Computed values

Crystal & Method & Longest C-O bond length within the adsorbate [Å] \\
\hline
Ru(cyclo[CCHCHCHCH])(C$_2$H$_5$)(CO)$_2$ on Ru(10$\bar{1}$5) & rev-vdW-DF2 & 1.25 \\